DFT results

We ran a photovoltaic cell's simulation (drift-diffusion, with HSE06's gap and AMSET on r2SCAN's bands) on Cu₂GaAl₃P₂Se₄ (space group C2, no. 5) (light: 638, lifetime: 1, gap: HSE06, bands: semilocal) and found that its cell efficiency under the laser at 638 nm is 44.9 %, its open-circuit voltage under the laser at 638 nm is 1.34 V, its short-circuit current per watt under the laser at 638 nm is 455 mA/W and its fill factor under the laser at 638 nm is 74 %.
We ran a photovoltaic cell's simulation (drift-diffusion from r2SCAN and HSE06, with an input set by hand) on Sb₂SeS₂ (space group Pnma, no. 62) (light: 638, lifetime: 1, gap: HSE06, bands: semilocal, shift: 0.35) (remark: with an input set by hand) and found that its cell efficiency under the laser at 638 nm is 50.6 %, its open-circuit voltage under the laser at 638 nm is 1.22 V, its short-circuit current per watt under the laser at 638 nm is 503 mA/W and its fill factor under the laser at 638 nm is 82 %.
When KMgZnSbTe (space group Pnma, no. 62) (light: 638, lifetime: 1, gap: HSE06, bands: semilocal, shift: 0.62) is calculated with a photovoltaic cell's simulation (drift-diffusion from r2SCAN and HSE06, with an input set by hand) (remark: with an input set by hand), the cell efficiency under the laser at 638 nm is 3.0 %, the open-circuit voltage under the laser at 638 nm is 1.07 V, the short-circuit current per watt under the laser at 638 nm is 61 mA/W and the fill factor under the laser at 638 nm is 46 %.
When ZnGaAlAs₂Se (space group P3m1, no. 156) (light: 638, lifetime: 1, gap: G0W0, bands: semilocal) is calculated with a photovoltaic cell's simulation (drift-diffusion, with G0W0's gap and AMSET on r2SCAN's bands), the cell efficiency under the laser at 638 nm is 0.00 %.
We ran a photovoltaic cell's simulation (drift-diffusion, with G0W0's gap and AMSET on r2SCAN's bands) on Ba₄As₂Te (space group I4̄2d, no. 122) (light: 638, lifetime: 1, gap: G0W0, bands: semilocal) and found that its cell efficiency under the laser at 638 nm is 18.0 %, its open-circuit voltage under the laser at 638 nm is 1.39 V, its short-circuit current per watt under the laser at 638 nm is 227 mA/W and its fill factor under the laser at 638 nm is 57 %.
We ran a photovoltaic cell's simulation (drift-diffusion, with HSE06's gap and AMSET on r2SCAN's bands) on Al4SbAs3 (space group P-43m) (light: 638, lifetime: 1, gap: HSE06, bands: semilocal) and found that its cell efficiency under the laser at 638 nm is 23.1 %, its open-circuit voltage under the laser at 638 nm is 0.72 V, its short-circuit current per watt under the laser at 638 nm is 442 mA/W and its fill factor under the laser at 638 nm is 72 %.
When Sr₄Sb₂Te (space group I4̄2d, no. 122) (light: 638, lifetime: 1, gap: HSE06, bands: semilocal) is calculated with a photovoltaic cell's simulation (drift-diffusion, with HSE06's gap and AMSET on r2SCAN's bands), the cell efficiency under the laser at 638 nm is 39.0 %, the open-circuit voltage under the laser at 638 nm is 1.25 V, the short-circuit current per watt under the laser at 638 nm is 452 mA/W and the fill factor under the laser at 638 nm is 69 %.